PET-OMAD-S (machine-learned potential) gives Hg3STe2 [P3m1] (+0.75% uniaxial strain along [0001]) a lowest optical phonon at the zone centre (negative if imaginary) of 14.22 cm⁻¹.
GFN1-xTB (tight binding) gives BiTe [Fm-3m, cubic] (+1% biaxial strain in the (110) plane) a lowest optical phonon at the zone centre (negative if imaginary) of 154.2 cm⁻¹.
DFT-LDA predicts that Ge<sub>3</sub>Si [P-4m2, tetragonal] (+1.5% uniaxial strain along [100]) has a lowest optical phonon at the zone centre (negative if imaginary) of 89.94 cm⁻¹.
PET-OMat-S (machine-learned potential) predicts that Co<sub>4</sub>YCeSi<sub>4</sub> [C2/m, monoclinic] has a lowest optical phonon at the zone centre (negative if imaginary) of 110.8 cm⁻¹.